Computed values

amorphous InGaZnO4 of low density (4.75 g/cm³), In atom (with a share of the trapped electrons; neighbours O at 2.11, 2.11 and 2.17 Å; nearest metal Ga at 2.68 Å; 1.59 Å from the defect) at an O vacancy (charge 0; the missing O was bonded to 1 In and 2 Ga; nearest metals In at 1.6 Å, Ga at 1.6 Å, Ga at 2.5 Å, Ga at 3.3 Å and Ga at 3.6 Å) by r2SCAN (remark: such values missed their lab check, which had only other elements; a learned potential made the glass; includes a lasting rearrangement of the glass) -> ¹¹⁵In quadrupole coupling C_Q (eQV_zz/h) -259 MHz, ηQ 0.51